USc₂K₂Se₆ (C2/m) was studied in r²SCAN+rVV10, where its m_e* equals 15.00 m0.

Within r²SCAN+rVV10, SnRb₃Br₇ (Cm) is found to have a volume per atom of 37.3 Å³/atom.

La2Pd4InAl (P-3m1) was studied in r2SCAN, where its 5d-projected local density of states at the Fermi level per eV per lanthanum atom equals 0.59, its 4f-projected local density of states at the Fermi level per eV per lanthanum atom equals 0.077, its 4d-projected local density of states at the Fermi level per eV per palladium atom equals 0.15, its 5s-projected local density of states at the Fermi level per eV per indium atom equals 0.045, its 5p-projected local density of states at the Fermi level per eV per indium atom equals 0.65 and its 3p-projected local density of states at the Fermi level per eV per aluminum atom equals 0.62.

Within HSE06, FrMg4Bi2Sb (P4/mmm) is found to have a calculated direct band gap of 1.34 eV, a calculated SOC-corrected band gap of 0.78 eV and a calculated lowest direct bandgap including spin-orbit interaction of 0.78 eV.

Within r2SCAN, BaLaPd2 (P21/m) is found to have a CIE 1976 lightness of 73, a color coordinate a* of 2, a CIE 1976 b* coordinate of 4 and a C*_ab of 5.

Within r2SCAN, nickel sulfarsenide (P2₁/c) is found to have a S 3p electron count per atom (filled states) of 4.5 and a barycentre of the filled part of the S 3p band referenced to the Fermi energy of -4.75 eV.

Within r2SCAN, Pd₃TiSc₂ (Cmmm) is found to have a free-carrier plasma frequency of 4.47 eV, a root-mean-square Fermi velocity of 4.38 ×10⁵ m/s, an electrical resistivity times electron MFP of 11.8 ×10⁻¹⁶ Ω m², a smallest principal plasma frequency of 3.18 eV, a ħω_p (max) of 5.52 eV and a ρλ along the most favorable axis of 8.77 ×10⁻¹⁶ Ω m².

Ni₉YSr₂ (R-3m) was studied in r2SCAN, where its average QTAIM charge of Sr equals 1.17 e, its average QTAIM charge of Y equals 1.73 e and its average QTAIM charge of Ni equals -0.45 e.

Within r2SCAN, Mo₅Ta₃ (P2/m) is found to have a real part of the dielectric constant at a wavelength of 633 nm of -1.7 and an Im(ε) at 633 nm of 26.

Ba2Pd6SbP (R-3m) was studied in r2SCAN, where its DOS(E_F) (with SOC) equals 0.51 per eV per atom.

Within r2SCAN, Heusler AlTiZr₂ is found to have a real part of the dielectric constant at a wavelength of 633 nm of 7.6 and an Im(ε) at 633 nm of 20.

Within r²SCAN+rVV10, ordered SnTe₀.₅Se₁.₅ (Pmn2₁) is found to have an ε_2 at 0.5 eV excluding the intraband (Drude) term of 1.0, an ε_2 at 0.75 eV excluding the intraband (Drude) term of 1.0, an ε_2 at 1 eV excluding the intraband (Drude) term of 1.6, an ε_2 at 1.25 eV excluding the intraband (Drude) term of 3.7, an ε_2 at 1.5 eV excluding the intraband (Drude) term of 5.8 and an ε_2 at 2 eV excluding the intraband (Drude) term of 9.9.

Within r2SCAN, W₃Ta₃B₄ (Amm2) is found to have a volume per atom of 12.0 Å³/atom.

Ti3Cu4Sn2 (P-62m) was studied in r2SCAN, where its shear elastic modulus equals 58.9 GPa, its Young modulus equals 153 GPa, its Poisson's ratio (μ) equals 0.30, its crystallographic density D_x equals 7.39 g/cm^3, its bulk modulus of elasticity equals 129 GPa and its A_U equals 0.16.

Within r2SCAN, RhHfLa (P4/nmm) is found to have a shear elastic modulus of 20.7 GPa, a Young modulus of 57.7 GPa, a Poisson's ratio (μ) of 0.39, a crystallographic density D_x of 9.58 g/cm^3, a bulk modulus of elasticity of 90.5 GPa and an A_U of 1.4.

C₇H₁₄Cl₂N₄O₂Zn (P-1) was studied in r²SCAN+rVV10, where its bulk modulus equals 12 GPa.

Within r²SCAN+U, MnP₄O₁₂ (P2₁/c) is found to have a m_e* of 2.00 m0.

VKCsBr₆ (Cm) was studied in r²SCAN+U+rVV10, where its magnetic moment per atom equals 0.11 Bohr magnetons per atom.

NbSe₅ (Cmcm) was studied in r²SCAN+rVV10, where its 4d-projected local density of states at the Fermi level per eV per niobium atom equals 0.36 and its 4p-projected local density of states at the Fermi level per eV per selenium atom equals 0.20.

CsTiVBr6 (C2) was studied in r²SCAN+U+rVV10, where its effective mass of electrons along the crystallographic a axis equals 10 m0.

Within r2SCAN, Nb4InC3 (P63/mmc) is found to have a volume per atom of 13.5 Å³/atom.

Within r²SCAN+rVV10, C₂₀H₂₀Br₄I₂N₄ (P-1) is found to have a calculated direct band gap of 2.37 eV and a calculated SOC-corrected band gap of 2.34 eV.

Zn₉Pd₂Sr₃ (Immm) was studied in r2SCAN, where its average QTAIM charge of Sr equals 1.33 e, its average QTAIM charge of Pd equals -0.81 e and its average QTAIM charge of Zn equals -0.26 e.

Within r2SCAN, VTi₂Mg₃N₆ (P-1) is found to have a m_h* at 11° from [1−1−1] of 0.69 m0, a m_h* at 3° from [1−11] of 5.2 m0 and a m_h* at 18° from [110] of 23 m0.